First-principles data

Formula	Symmetry	Case	Theory	Result
tetragonal Mg$_{3}$AgSb$_{3}$	P4/nmm	-	r²SCAN+rVV10	net magnetic moment μ 0.00 μ_B/atom
hexagonal CaMn$_{3}$Au$_{2}$	P6/mmm	-	r²SCAN	formation energy from the elements -0.34 eV atom⁻¹
orthorhombic Y$_{2}$Fe$_{2}$GaGe$_{2}$Si	Amm2	double counting: fixed, bands: r2scan, kelvin: 600	r²SCAN+DMFT at 600 K with a fixed double counting, paramagnetic	paramagnetic DMFT band gap 0.0 eV; maximum persistent local moment μ$_{loc}$ (one Cartesian component, paramagnetic DMFT) 1.13 μB; largest equal-time local moment ⟨m_z²⟩^(1/2) from dynamical mean-field theory (DMFT) 2.02 μB
CoPd5Bi4Se4	C2	-	r²SCAN	volume 21.9 Å³ per atom
orthorhombic ScPdAs	Pnma	-	r²SCAN	volume 17.1 Å³ per atom
Cu3MoO3	C2/m	no spin	r²SCAN	volume 12.9 Å³ per atom
hexagonal Zn$_{2}$N	P$\bar{6}$m2	-	r²SCAN	theoretical density 6.30 g/cm^3; E$_{compound}$ − E$_{competing}$ phases 30 meV/atom; cohesive energy (E$_{coh}$) 2.57 eV atom⁻¹; density of states at the Fermi level 0.06 per eV per atom
Bi6IrO12	R-3	-	r²SCAN	spin-spiral stabilization energy relative to the most stable collinear configuration 0.0 meV per magnetic atom; spin-spiral rotation angle per unit length 0 ° per nm; departure from collinearity between the closest mutually rotated neighbouring moments in the spiral 0.00 deg; portion of the energy cost of twisting the magnetic order offset by frustrated couplings 0.00 %
PtSn3O5	C2/c	-	r²SCAN+rVV10	theoretical density 8.77 g/cm^3; E$_{compound}$ − E$_{competing}$ phases 56 meV/atom; cohesive energy (E$_{coh}$) 5.07 eV atom⁻¹; density of states at the Fermi level 0.11 per eV per atom
monoclinic CoPd$_{2}$Te$_{2}$	C2	-	PBEsol with the coupling to phonons	electronic specific heat coefficient γ 12.49 mJ/(mol K²)
Ba4TiIr2O12	R-3m	-	r²SCAN	volume 15.1 Å³ per atom
Mn3NiCu2	P42/mmc	-	r²SCAN	energy of the lowest non-altermagnetic order relative to the lowest altermagnetic order -92.1 meV per magnetic atom